{"compound": "Cu2As", "space_group": "P4/nmm, no. 129", "system": "(001) surface, slab thickness = 17.8 Å", "method": "PBEsol+D3(BJ)", "remark": "doubtful: it includes the strain energy of another functional's geometry", "E_surf [J m-2]": 1.51}
{"compound": "AgAl", "space_group": "R-3m", "system": "(10-10) surface, 5.1 Å film", "method": "GGA-PBEsol", "E_surf [J m-2]": 0.95}
{"compound": "PtPd5Ge3", "space_group": "Amm2, no. 38", "system": "(010) surface, slab thickness = 11.5 Å", "method": "PET-OMAD-S (machine-learned potential)", "E_surf [J m-2]": 1.46}
{"compound": "zinc-blende mercury selenide", "system": "(110) surface, slab thickness = 6.6 Å", "method": "Stillinger-Weber (force field)", "E_surf [J m-2]": 0.53}
{"compound": "TiLiO2", "space_group": "P4/mmm, no. 123", "system": "(110) surface, slab thickness = 8.4 Å", "method": "GGA-PBE", "E_surf [J m-2]": 0.68}
{"compound": "Al2CS", "space_group": "R3m, no. 160", "system": "(11-20) surface, slab thickness = 3.4 Å", "method": "GGA-PBE", "remark": "doubtful: it includes the strain energy of another functional's geometry", "E_surf [J m-2]": 0.78}
{"compound": "AlBN2", "space_group": "P3m1, no. 156", "system": "(11-20) surface, slab thickness = 4.3 Å", "method": "PW91", "remark": "doubtful: it includes the strain energy of another functional's geometry", "E_surf [J m-2]": 1.47}
{"compound": "Sr2LiGe3", "space_group": "Pnnm, no. 58", "system": "(010) surface, slab thickness = 11.7 Å", "method": "GGA-PBE", "remark": "doubtful: it includes the strain energy of another functional's geometry", "E_surf [J m-2]": 0.42}
{"compound": "CuPt-ordered GaP0.5As0.5", "system": "(11-20) surface, slab thickness = 6.0 Å", "method": "GGA-PBEsol", "E_surf [J m-2]": 0.85}
{"compound": "Nb2TaCN2", "space_group": "Immm, no. 71", "system": "(001) surface, slab thickness = 14.2 Å", "method": "GGA-PBE", "E_surf [J m-2]": 1.65}
{"compound": "ScNbC2", "space_group": "R-3m", "system": "(10-10) surface, 3.7 Å film", "method": "GGA-PBE", "remark": "doubtful: it includes the strain energy of another functional's geometry", "E_surf [J m-2]": 2.59}
{"compound": "Ru2CoNi3Al6", "space_group": "Cmmm", "system": "(010) surface, 6.2 Å film", "method": "SevenNet-l3i5 (machine-learned potential)", "E_surf [J m-2]": 1.66}
{"compound": "LaLuY2O6", "space_group": "Cm", "system": "(010) surface, 3.6 Å film", "method": "GGA-PBEsol", "E_surf [J m-2]": 1.11}
{"compound": "CsCNS", "space_group": "Pnma", "system": "(100) surface, 4.0 Å film", "method": "rev-vdW-DF2", "remark": "doubtful: it includes the strain energy of another functional's geometry", "E_surf [J m-2]": 0.22}
{"compound": "AlTa", "space_group": "P-6m2, no. 187", "system": "(11-20) surface, slab thickness = 5.9 Å", "method": "PET-OMat-S (machine-learned potential)", "E_surf [J m-2]": 1.88}
{"compound": "BiPdHf", "space_group": "I4mm, no. 107", "system": "(110) surface, slab thickness = 11.9 Å", "method": "PET-OMat-S (machine-learned potential)", "E_surf [J m-2]": 0.91}